HfMoTe4 in Pmn21 was studied in r²SCAN+rVV10, where its density of states within about 0.4 eV of the Fermi level equals 0.494 states/eV per atom.
Cr2SeTe in Amm2 (-2.25% biaxial strain in the (100) plane) was studied in DFT (r2SCAN), where its density of states within about 0.4 eV of the Fermi level equals 0.565 states/eV per atom and its largest spin moment on one atom equals 3.627 μB.
Within DFT (PBEsol), Ti5NbC3N3 in P3m1 is found to have a density of states within about 0.4 eV of the Fermi level of 0.334 states/eV per atom.
Within DFT (PBEsol), YSc2As3 in P4/mmm is found to have a density of states within about 0.4 eV of the Fermi level of 0.140 states/eV per atom.
HfIr3Rh3As4 in Amm2 (+1% equibiaxial strain in (100)) was studied in DFT (PBE), where its density of states within about 0.4 eV of the Fermi level equals 0.511 states/eV per atom, its energy relative to the unstrained cell equals 1.640 meV/atom and its mean in-plane stress, positive in tension equals 1.653 GPa.
Within DFT (r2SCAN), Lu2Zn17 in R-3m (+0.8% equibiaxial strain in (0001)) is found to have a density of states within about 0.4 eV of the Fermi level of 0.213 states/eV per atom, an energy relative to the unstrained cell of 1.224 meV/atom and a mean in-plane stress, positive in tension of 1.644 GPa.
ordered Zr0.25Ti0.75Si2 in Amm2 (+1.5% uniaxial deformation along [100]) was studied in DFT (r2SCAN) (remark: doubtful: the average over energy may be far from the value at the Fermi level itself, and can even change the other way), where its density of states within about 0.4 eV of the Fermi level equals 0.262 states/eV per atom.
TaW3Se8 in Pmm2 (+3% equibiaxial strain in (010)) was studied in DFT (r2SCAN) (remark: doubtful), where its density of states within about 0.4 eV of the Fermi level equals 0.233 states/eV per atom.